First-principles data

formula; symmetry; system; functional; remark; defect formation energy [eV]
SnAuPt6; P4/mmm, #123; neutral boron interstitial defect, 32-atom cell, chemical potentials of the pure elements; HSE06; doubtful: it includes the strain energy of another functional's geometry; -1.2
GaIn2Zr; I4/mmm, #139; neutral zirconium-on-indium antisite, 36-atom cell, chemical potentials of the pure elements; r²SCAN+D3(BJ)-ATM; -; 0.8
Sn3Ge3Si8; R3m, #160; neutral germanium vacancy (site 1 of 3), 42-atom cell, chemical potentials of the pure elements; PET-OMat-S (machine-learned potential); -; 3.4
Al4GaIn2P7; Imm2, #44; neutral aluminum-on-indium antisite, 28-atom cell, chemical potentials of the pure elements; vdW-DF-C09; doubtful: it includes the strain energy of another functional's geometry; -1.0
VMnMgP2O8F2; P-1, #2; neutral fluorine vacancy, 30-atom cell, chemical potentials of the pure elements; r²SCAN+rVV10; -; 5.0
vanadium diselenide; -; neutral vanadium vacancy in a sheet, 36-atom cell, V-rich growth conditions; PBEsol; -; 3.8
La2Co2GeSi; P4mm; neutral Si interstitial, 24-atom cell, from the pure elements; r²SCAN; doubtful; 1.1
Bi3Sr7O2; I4/mmm, #139; neutral bismuth-on-strontium antisite (site 3 of 3), 24-atom cell, chemical potentials of the pure elements; r²SCAN+D4; -; 2.0
Cr8Rh; I4/mmm; neutral Cr vacancy (8-fold site), 27-atom cell, Rh-rich; r²SCAN; -; 2.1
Ti2LaBa2O7; I4/mmm, #139; neutral oxygen vacancy (site 3 of 3), 24-atom cell, chemical potentials of the pure elements; r²SCAN; doubtful: it includes the strain energy of another functional's geometry; 6.3
In2SeS; P63mc; neutral In vacancy (site 2 of 4), 48-atom cell, from the pure elements; PET-OMat-S+D3(BJ) (machine-learned potential); -; 2.7
Ni2ZnSe4; I41/amd, #141; neutral zinc interstitial, 28-atom cell, chemical potentials of the pure elements; PET-OMat-S (machine-learned potential); doubtful: a label or description may not fit the structure that was computed; -0.1
Al5MoTi2; P4/mmm, #123; neutral molybdenum-on-titanium antisite (site 2 of 2), 32-atom cell, chemical potentials of the pure elements; PET-OMat-S (machine-learned potential); -; 0.5
WV15; Cmmm, #65; neutral vanadium vacancy (site 4 of 7), 32-atom cell, W-rich growth conditions; PET-OMAD-S (machine-learned potential); -; 2.4
Hg2RbF5; Immm, #71; neutral lithium interstitial defect, 32-atom cell, chemical potentials of the pure elements; HSE06; doubtful: it includes the strain energy of another functional's geometry; -2.8
GaAuSe2; Cc, #9; neutral selenium vacancy (site 2 of 2), 32-atom cell, chemical potentials of the pure elements; r²SCAN; doubtful: it includes the strain energy of another functional's geometry; 1.6
AuAgS2; P21/c, #14; neutral sulfur vacancy (site 1 of 2), 32-atom cell, chemical potentials of the pure elements; r²SCAN; -; 1.9
Al5PdRh4; P4/mmm, #123; neutral palladium vacancy, 40-atom cell, chemical potentials of the pure elements; r²SCAN-L; doubtful: it includes the strain energy of another functional's geometry; 1.5
AlIrLa; Pnma, #62; neutral aluminum vacancy, 24-atom cell, chemical potentials of the pure elements; PBEsol; -; 2.3
SrB2MnO6; R-3, #148; neutral boron vacancy, 40-atom cell, chemical potentials of the pure elements; r²SCAN; doubtful; 9.7
Mo5W2; I4/mmm, #139; neutral tungsten-on-molybdenum antisite (next to 8 Mo), 35-atom cell, Mo-rich growth conditions; r²SCAN; -; 0.0
InGa2AlAs4; C2/m; neutral Al-on-Ga antisite, 32-atom cell, from the pure elements; r²SCAN; doubtful: it includes the strain energy of another functional's geometry; -0.5
AgAlSe2; P-4m2; neutral Ag-on-Se antisite, 32-atom cell, from the pure elements; HSE06; -; 3.7
Tl13Na3K8; R-3m, #166; neutral potassium vacancy (12-fold site), 24-atom cell, chemical potentials of the pure elements; WC; doubtful: it includes the strain energy of another functional's geometry; 1.0